Calculations on Sb6 cluster adsorbed on monolayer MoSe2 (before reaction with the surface) with r2SCAN+rVV10 (remark: this method missed its lab check; the flat form isn't level) yield an E_upright/heaped − E_flat of -1.88 eV.
Calculations on the aqueous cleavage of the Ge-N bond of GeF3-NH2 (a cluster model of the oxidised surface of a nitride of Ge) by HF with H3O⁺ (3 further explicit waters, etchant at 1 mol/L, its parts already together, associative path) with ωB97M-V/SMD//B3LYP-D4 (remark: this method missed its lab check; the change with temperature is unreliable) yield a ΔG‡(80 °C, largest rise from reactants or any earlier minimum) of 96.9 kJ/mol and a lg(k/s⁻¹) per bond from Eyring theory at 80 °C and c(preassociated etchant) = 1 mol/L of -1.5.
With HSE, we obtain for P on N's site next to interstitial N in wurtzite GaN [P63mc] (charge 0, spin 1/2, about Cs symmetry, nucleus: N with 1 P at 1.61 Å and 3 Ga at 1.89 to 2.18 Å, part of the defect, 1.61 Å from the atom with the most spin) a ¹⁴N principal hyperfine coupling constant (smallest in magnitude) of -2.52 MHz, a ¹⁴N A-tensor eigenvalue of intermediate magnitude of -2.85 MHz, a principal ¹⁴N hyperfine coupling constant of largest magnitude of 23.6 MHz and a core spin-polarisation contribution to the ¹⁴N Fermi contact term of -8.60 MHz.
With r2SCAN on HSE06 geometries, we obtain for a Mo substitutional on In (Mo_In) in bixbyite diindium trioxide [Ia-3] (charge +2, spin 1/2, on the In site with 6 O at a mean 2.19 Å, about C2 symmetry, nucleus: Mo with 6 O at 1.87 to 2.19 Å, part of the defect and with the most spin) (remark: not checked against measurements) a molybdenum-95 NQCC of -3.08 MHz.
Calculations on the H-transfer step from adsorbed CHC(O)CHCO to the Rh(100) surface, CHC(O)CHCO* → CC(O)CHCO* + H* with harmonic transition-state theory on optB88-vdW//rev-vdW-DF2 (remark: the same calculation in rev-vdW-DF2 missed its lab check on barriers) yield a log10 kf(200 °C) in s⁻¹ of 7.0, a log10 kf(300 °C) in s⁻¹ of 8.3, a log10 kf(400 °C) in s⁻¹ of 9.1 and a log₁₀(k_−1/s⁻¹), reverse step, per site with θ = 1 for each reacting adsorbate, T = 300 °C of 7.2.
With HSE06 ΔSCF on r2SCAN+rVV10 geometries, we obtain for a B atom (bonded to 3 Cl, and to O of the surface) of intact adsorbed BCl3 on amorphous Si2N2O slab with 1.7 NH2/nm², 3.4 OH/nm² and 3.4 NH/nm² on its surface (θ = 0.85 nm⁻²) (remark: its lab check passed, but had no case like this; one small patch, and a learned potential made the glass; the surface is metastable, as it has a lower form; a bond of the surface opens) a B 1s binding energy (referenced to the vacuum level of the adsorbate-free surface, calibrated to one measured line) of 197.10 eV.
Calculations on Cd on Si's site in α-Si3N4 [P31c] (on the 6c site with 4 N neighbours at a mean 1.73 Å) with HSE (remark: this charge state isn't settled) yield an off-centre displacement of the Cd atom at charge 0 of 0.11 angstrom.
Calculations on a ferroelectric o-phase (Pca21) Hf0.5Zr0.5O2 (001) layer between two grounded V-terminated VN (111) contacts (8 cation planes thick, ordered alloy, rock-salt VN strained to fit the film, abrupt single-domain model, polarization counted from cubic fluorite, polarized from bottom to top, with one O moved from the film's outermost layer into the electrode at the bottom interface, one per 79 Å², neutral cell, planes counted from the interface that the polarization points away from) with r2SCAN+rVV10 (remark: not checked against measurements; an electrode reconstructed; the defect may be spread over several sites) yield a polar cation–anion offset (out of plane, cation plane no. 2) of 0.29 angstrom, a polar cation–anion offset (out of plane, cation plane no. 3) of 0.30 angstrom, a polar cation–anion offset (out of plane, cation plane no. 4) of 0.30 angstrom, a polar cation–anion offset (out of plane, cation plane no. 5) of 0.30 angstrom, a polar cation–anion offset (out of plane, cation plane no. 6) of 0.31 angstrom and a polar cation–anion offset (out of plane, cation plane no. 7) of 0.31 angstrom.
Calculations on the reaction YCl* + F* + HCl(g) → YCl2* + HF(g) at the added Y atom (originally bonded to 6 F) on YF3(010) with one added YF3 unit (1.66 nm² cell) with r2SCAN+rVV10 (remark: not checked against measurements) yield a reaction energy of the ligand uptake step of 0.33 eV.
Calculations on an O atom (bonded to 1 In and 2 Ga; 2.78 Å from the defect) at an O vacancy (charge 0; the missing O was bonded to 3 Ga; nearest metals Ga at 1.9 Å, Ga at 2.2 Å, Ga at 2.4 Å, Ga at 2.6 Å and Ga at 3.9 Å) in amorphous oxide of In and Ga in the atomic ratio 1:5 with LAK on r2SCAN geometries (remark: such values missed their lab check; a learned potential made the glass) yield a C_Q(¹⁷O) of 4.36 MHz.
Calculations on the etch step CF4(g) → CF3 (on 2 Zr) + F (on 1 Zr) (CF4 breaking its C-F bond) on bare ZrN(100) (1.36 nm² cell) with r2SCAN+rVV10 (remark: its electronic state is in doubt) yield a Bader charge of the reacting Zr atom in the activated complex of 2.11 e, a Bader charge of the reacting C atom in the activated complex of 2.30 e and a Bader charge of the reacting F atom in the activated complex of -0.61 e.
Calculations on an excess Hf atom in non-crystalline WSi2 (largest interstitial voids as initial sites, relaxed, arithmetic mean over sites) with r²SCAN (remark: not checked against measurements; a learned potential made the glass) yield a solution energy referenced to bulk Hf of -1.23 eV.